Simulation summary

Formula & Symmetry & Case & Theory & Surface energy [J m-2] \\
\hline
Ti$_{5}$CdB$_{8}$ & P$\bar{6}$m2 & (0001) surface plane & DFT (r2SCAN) & 1.6 \\